## amorphous In-Ga oxide (In:Ga = 3:1), In atom (bonded to 5 O; 3.82 Å from the defect) at an O vacancy (charge 0; the missing O was bonded to 4 In; nearest metals In at 1.7 Å, In at 2.2 Å, In at 2.4 Å, In at 2.8 Å and In at 3.3 Å)
HSE06 on r2SCAN geometries results
remark: such values missed their lab check, which had only other elements; a learned potential made the glass; it may ionize in a larger cell
quadrupole coupling C_Q of ¹¹⁵In: 382 MHz